First-principles data

| Crystal | Symmetry | Case | Method | Remark | Minimum eigenvalue of ΔP_ij = P_ij(saddle) − ⟨P_ij(ground state)⟩, averaged over orientations, P being the elastic dipole tensor (positive for expansion) [eV] | ΔP_2 (ΔP_1 ≤ ΔP_2 ≤ ΔP_3), principal values of the saddle-point elastic dipole minus the orientation-averaged ground-state dipole, positive = expansive [eV] | Largest principal value of the saddle-point elastic dipole tensor relative to the orientationally averaged ground-state dipole tensor (positive for lattice expansion) [eV] |
|---|---|---|---|---|---|---|---|
| HfO2 | Pca21 | Pd migration by the interstitial mechanism, path: the lowest for long-range travel along one line, charge +2 | HSE06 | a rival form or path lies close; not checked against measurements | -6.8 | 5.9 | 26.1 |
| zincblende SiC | - | interstitial Co (Co_i) diffusion, path: the lowest for long-range travel, charge 0 | r2SCAN | not checked against measurements | -4.4 | 11.7 | 12.2 |